First-principles data

Task: estimate the r²SCAN+rVV10 result for the etch step F2(g) → F (on a further Ge and a further Ge) + F (on its neighbour Si), with the surface's Ge-Ge parted (the first reaction of F2 near the Ge-Si back bond of (*Si)2GeF2; once the site has reacted with 1 F2) on Si$_{0.5}$Ge$_{0.5}$(100)-(2×1), with one F on each dimer atom (site with one Ge atom initially bonded to two F (1.72, 1.77 Å) and two Si (2.39, 2.40 Å), 1.22 nm² surface cell) (remark: one random arrangement of the alloy; the saddle may be that of another motion).
Answer: r‡(F-F), bond cleaved in the reaction 1.41 angstrom and minimum possible magnitude of the TS imaginary frequency 86 cm^-1

Task: estimate the r²SCAN+rVV10//rev-vdW-DF2 result for Si$_{2}$ adspecies on the Al termination of RuAl(100) (remark: the same calculation in rev-vdW-DF2 missed its lab check).
Answer: ΔE$_{form}$ (ref. SiH$_{4}$(g) and H$_{2}$(g)) 0.15 eV

Task: estimate the harmonic transition-state theory on r²SCAN+rVV10//rev-vdW-DF2 result for the dissociation step MoO$_{2}$(NH)Br(ad) → MoO$_{2}$Br(ad) + NH(ad) on β-Mo$_{2}$N(001) with mixed Mo/N termination (remark: the same calculation in rev-vdW-DF2 missed its lab check on barriers).
Answer: log10 k$_{b}$ (s⁻¹ per site, unit coverages) at 300 °C 4.8

Task: estimate the ωB97M-V//ωB97X-D3(BJ) result for the gas-phase dissociative ionization e⁻ + tmeda → (CH3)2NCHCH2N(CH3)2 + H⁺ + 2 e⁻ (parent molecule: tetramethylethylenediamine).
Answer: reaction threshold energy from thermochemistry at 0 K 17.21 eV

Task: estimate the r²SCAN+rVV10 result for SnCl4 adsorbed on a-HfO$_{2}$ with an OH site density of 6.7 sites/nm² (surface cell area 1.19 nm²) (remark: not checked against measurements; one patch of a glass that a learned potential made).
Answer: energy of molecular adsorption, with negative values meaning bound -2.24 eV

Task: estimate the DFT-LDA result for the polar Pca2₁ phase of HfO$_{2}$ with 50 cat.% Zr (at zero stress, one Hf$_{16}$Zr$_{16}$O$_{64}$ SQS realization, spatially uniform switching, roles of polar and spacer layers exchanged) (remark: not checked against measurements).
Answer: energy of the switched state relative to the initial state, with the dopant sites unchanged 0.1 meV per formula unit and spontaneous polarisation along c, taken as half the switched charge 56.7 μC cm⁻²

Task: estimate the ωB97X-D3(BJ) result for the gas-phase reaction WF6 + Si(OH)(OSiH3)3 → W(OSi(OSiH3)3)F5 + HF (second reactant: a molecular model of a lone silanol; surface modeled: silica).
Answer: length of the newly formed W–O bond in the first product 1.82 angstrom, BO_Mayer(W–O) of the new bond in product 1 1.27, W Hirshfeld charge (first product) 0.97 e, length of the newly formed H–F bond in the second product 0.93 angstrom and Mayer bond order between the newly bonded H and F atoms in the second product 0.97

Task: estimate the DD-PBE0 result for the nitrogen-on-oxygen substitutional defect in amorphous indium-gallium-zinc oxide (In:Ga:Zn molar ratio of 1:1:2) (nearest neighbors of the original O atom: Ga (1.92 Å), Zn (1.94 Å), Zn (2.03 Å), In (2.20 Å)) (remark: a learned potential made the glass; not checked against measurements, and a related check on crystals missed; a single hole may be bound too weakly; one site in one model).
Answer: (0/+) thermodynamic transition level below the conduction band edge 1.38 eV, (-/0) thermodynamic transition level below the conduction band edge 1.50 eV, (0/+) thermodynamic transition level above the valence band edge 2.07 eV and (-/0) thermodynamic transition level above the valence band edge 1.95 eV

Task: estimate the B3LYP-D4/C-PCM with no outer waters result for aqueous-phase [YF$_{2}$(H$_{2}$O)$_{6}$]+ (dodecahedral ligand environment, total spin 0).
Answer: O–H bond length for the most positively charged H 0.970 angstrom, zero point energy E$_{ZP}$ 383.4 kJ/mol and co-ordination number of the yttrium centre 8

Task: estimate the DD-RSH-CAM result for W incorporated on the In sublattice in ordered In$_{0.75}$Al$_{0.25}$As in No. 215 (ordered alloy).
Answer: highest stable charge state 1 e and lower end of the stable charge-state range 0.00 e

Task: estimate the optB88-vdW on rev-vdW-DF2 geometries result for an ordered monolayer of the alkyne C10H18 (Si-H* + R-C≡CH → Si-CH=CHR*, R = octyl) on Si(111), with one H on each top Si atom (3.91 molecules per nm², 2 per cell) (remark: this kind of calculation missed its lab check; such changes were mostly too negative).
Answer: ΔΦ (vacuum level shift, no band bending) -0.97 eV

Task: estimate the RPBE//r²SCAN+rVV10 result for the etch step *RhF2 + *F → RhF3(g) (the Rh is an adatom, and takes F from the terrace) on Rh(111) with 9.1 F per nm² on its terrace (0.99 nm² cell) (remark: not checked against measurements; a higher saddle may lie on the way; its electronic state is in doubt; r2SCAN+rVV10's magnetism here may be an artefact).
Answer: kinetic barrier 0.09 eV and reverse activation barrier relative to the adsorbed products 0.13 eV